DFT results

## bare RuAl(110), surface Al atom (bonded to 6 Ru and 3 Al, and to F of the adsorbate; level with the adsorbate-free surface's top heavy atom) beside reacted CF2 (split into CF (on Ru) and F (on Al)), coverage 1.00 per nm²
r2SCAN on r2SCAN+rVV10 geometries results
remark: other products may be lower
ground-state Bader charge of Al: 2.10 e
Bader charge of Al with the core hole (hole charge included): 1.01 e